{"compound": "the reaction CH2NC* → CHNC* + H* on Ir(111)", "method": "RPBE//rev-vdW-DF2", "forward barrier E_a,fwd, referenced to the adsorbed reactant [eV]": 1.24}
{"compound": "H-transfer step from adsorbed CH₃NH₂ to the W(110) surface, CH₃NH₂* → CH₃NH* + H*", "method": "rev-vdW-DF2", "remark": "this method missed its lab check", "forward barrier E_a,fwd, referenced to the adsorbed reactant [eV]": 0.84, "E_a,app (from the gas-phase reactant) [eV]": -0.55}